DFT-LDA predicts that hexagonal K₂Mo₃As₃ [P6̄m2] has a density of states N(E) averaged over approximately E_F ± 0.4 eV of 0.533 states/eV per atom.